{"compound": "Ca1 Ge1 Sr1", "space_group": "F-43m", "system": "Na_Ca, 1 in 8", "method": "optB88-vdW", "remark": "doubtful: the moment doesn't fit the electron count, so bands are partly filled on this k-mesh", "theoretical width of the largest electronic gap close to EF [eV]": 0.746, "theoretical E_LUMO − E_HOMO [eV]": 0.000}